| crystal | symmetry | theory | E_form [eV per atom] |
|---|---|---|---|
| orthorhombic sodium silver molybdenum oxide (NaAgMoO₄) | #24 | DFT (r2SCAN) | -1.73 |
| orthorhombic BrClCo | #33 | r²SCAN+U | -0.85 |
| trigonal sodium technetium iodide (Na₂TcI₆) | #162 | r²SCAN+rVV10 | -0.69 |
| orthorhombic ClO₃Sr₂V | #59 | r²SCAN+U+rVV10 | -2.92 |